First-principles data

Crystal, Space group, Case, Functional, Remark, Result
Ir7Cr, Fm-3m, "Au-on-Ir substitution (next to 12 Ir), 1 out of 28", PBEsol+DMFT, -, largest local d moment surviving at long times in the paramagnet 1.270 μ_B; maximum short-time (τ = 0) d-shell moment 2.406 μ_B
gupeiite (Fe3Si), -, "Al-on-Fe substitution (next to 8 Fe), 1 out of 24", PBEsol+DMFT, -, largest local d moment surviving at long times in the paramagnet 2.369 μ_B; maximum short-time (τ = 0) d-shell moment 2.627 μ_B
zinc-blende MgSe, F-43m, "Cr-on-Mg substitution, 6.25% Cr doping", PBEsol+DMFT, -, largest local d moment surviving at long times in the paramagnet 3.916 μ_B; maximum short-time (τ = 0) d-shell moment 3.971 μ_B
(110) CoRuMnV surface, F-43m, film 6.2 angstroms in thickness, PBEsol+DMFT, -, largest local d moment surviving at long times in the paramagnet 3.842 μ_B; maximum short-time (τ = 0) d-shell moment 3.949 μ_B
Ni6MnSb, P-6m2, "Mg-on-Mn substitution, 16.7% Mg doping", PBEsol+DMFT, not the ground state, largest local d moment surviving at long times in the paramagnet 3.655 μ_B; maximum short-time (τ = 0) d-shell moment 3.791 μ_B
TiScMgS4, Imma, "neutral Sc-on-Mg antisite, supercell of 28 atoms", PBEsol+DMFT, -, largest local d moment surviving at long times in the paramagnet 0.979 μ_B; maximum short-time (τ = 0) d-shell moment 1.617 μ_B
211 MAX phase AlNb2C, -, -, PBEsol+DMFT, -, largest local d moment surviving at long times in the paramagnet 0.064 μ_B; maximum short-time (τ = 0) d-shell moment 1.695 μ_B
CrN, I4/mmm, "Mn substituting for Cr, 1 in 16", PBEsol+DMFT, -, largest local d moment surviving at long times in the paramagnet 3.090 μ_B; maximum short-time (τ = 0) d-shell moment 3.294 μ_B
Ni6Pt3Co5, P3m1, "Al-on-Ni substitution (site 5 of 6), 16.7% Al doping", PBEsol+DMFT, -, largest local d moment surviving at long times in the paramagnet 1.362 μ_B; maximum short-time (τ = 0) d-shell moment 1.808 μ_B
TaNbFe2B2, Amm2, -, PBEsol+DMFT, -, largest local d moment surviving at long times in the paramagnet 1.797 μ_B; maximum short-time (τ = 0) d-shell moment 2.329 μ_B
NaMnGe2O6, C2/c, "N substituting for O (4-fold site), 4.17% N", PBEsol+DMFT, -, largest local d moment surviving at long times in the paramagnet 3.944 μ_B; maximum short-time (τ = 0) d-shell moment 4.032 μ_B
(10-10) NiPt5 surface, P-62m, film 4.1 angstroms in thickness, PBEsol+DMFT, -, largest local d moment surviving at long times in the paramagnet 0.609 μ_B; maximum short-time (τ = 0) d-shell moment 1.062 μ_B; mass enhancement m*/m 1.286
Sr2Mn2OSe2F2, I4/mmm, "P substituting for Se, 1 in 8", PBEsol+DMFT, -, largest local d moment surviving at long times in the paramagnet 4.762 μ_B; maximum short-time (τ = 0) d-shell moment 4.787 μ_B
Hf4FeIr3, I4/mmm, "neutral Ir vacancy (8-fold site), 32-atom cell", PBEsol+DMFT, -, largest local d moment surviving at long times in the paramagnet 1.333 μ_B; maximum short-time (τ = 0) d-shell moment 2.014 μ_B
RhAuO2, P63/mmc, "neutral O self-interstitial, supercell of 32 atoms", PBEsol+DMFT, -, largest local d moment surviving at long times in the paramagnet 0.037 μ_B; maximum short-time (τ = 0) d-shell moment 1.024 μ_B
Sn4CrSe8, R-3m, -, PBEsol+DMFT, -, largest local d moment surviving at long times in the paramagnet 3.422 μ_B; maximum short-time (τ = 0) d-shell moment 3.633 μ_B
Co2Mn, Fd-3m, "Fe-on-Mn substitution, 1 out of 8", PBEsol+DMFT, -, largest local d moment surviving at long times in the paramagnet 3.583 μ_B; maximum short-time (τ = 0) d-shell moment 3.739 μ_B
(0001) CoRu2 surface, P-3m1, film 18.9 angstroms in thickness, PBEsol+DMFT, -, largest local d moment surviving at long times in the paramagnet 0.511 μ_B; maximum short-time (τ = 0) d-shell moment 1.609 μ_B; mass enhancement m*/m 1.514
NiPt9Ta2, P4/mmm, "neutral missing Pt atom (site 4 of 4), supercell of 24 atoms", PBEsol+DMFT, -, largest local d moment surviving at long times in the paramagnet 0.845 μ_B; maximum short-time (τ = 0) d-shell moment 1.076 μ_B
CdCo3O4, Pm-3m, -, PBEsol+DMFT, not the ground state, largest local d moment surviving at long times in the paramagnet 2.887 μ_B; maximum short-time (τ = 0) d-shell moment 2.906 μ_B
Al2GaPdLa, -, "thin (100)-oriented layer, approximately 9 Å in thickness, {100}-oriented with respect to the parent tetragonal axes", PBEsol+DMFT, -, largest local d moment surviving at long times in the paramagnet 0.000 μ_B; maximum short-time (τ = 0) d-shell moment 0.698 μ_B; mass enhancement m*/m 1.002
Co2FeMn, P4/mmm, "Ni-on-Fe substitution, 25% Ni doping", PBEsol+DMFT, -, largest local d moment surviving at long times in the paramagnet 3.336 μ_B; maximum short-time (τ = 0) d-shell moment 3.545 μ_B
VNbTa2N4, Pmm2, "C-on-N substitution (next to 1 Nb, 3 Ta and 2 V), 1 out of 16", PBEsol+DMFT, -, largest local d moment surviving at long times in the paramagnet 0.131 μ_B; maximum short-time (τ = 0) d-shell moment 1.688 μ_B
Co8N, Fm-3m, "C substituting for N, 1 in 4", PBEsol+DMFT, -, largest local d moment surviving at long times in the paramagnet 1.298 μ_B; maximum short-time (τ = 0) d-shell moment 1.784 μ_B